AgPtAuO4 (space group Imma)
functional: r²SCAN
states at the Fermi level: 0.29 per eV per atom

Cu₂SiTe₃ (space group Fdd2, No. 43)
functional: r²SCAN+rVV10
volume: 25.6 Å³ per atom

SnAs₄Se₇ (space group P3̄m1, No. 164)
functional: r²SCAN+rVV10
bulk over shear modulus: 1.58
longitudinal sound speed: 3.65 km/s
transverse sound speed: 2.14 km/s
mean sound speed: 2.37 km/s
Debye temperature: 246 K
minimum lattice thermal conductivity: 0.54 W/(m K)

La₅Co₂Zn₂ (space group Cmce, No. 64)
functional: r²SCAN
formation energy: -0.06 eV per atom

YBe13 (space group Fm-3c)
functional: r²SCAN
elastic constant (C11): 306 GPa
elastic constant (C12): 17.3 GPa
elastic constant (C44): 125 GPa

Cs₂VCl₆ (space group I4/mmm, No. 139)
functional: HSE06
calculated band gap: 2.41 eV

(NH₄)₂NaRh(NO₂)₆ (space group Fm3̄, No. 202)
functional: r²SCAN
electron density of states mass: 14 m_e
effective density of conduction states at 300 K: 1.3e+21 per cm³
distance to the next conduction band: 0.00 eV
hole mass: 2.9 m_e
hole density of states mass: 15 m_e
effective density of valence states at 300 K: 1.5e+21 per cm³

C18H26CuN4O4S2 (space group P-1)
functional: r²SCAN+rVV10 shifted to the HSE06 gap
refractive index at long wavelengths: 1.70
electronic permittivity: 2.90
refractive index at 589 nm: 1.73
birefringence at long wavelengths: 0.182
birefringence at 589 nm: 0.201
Abbe number: 37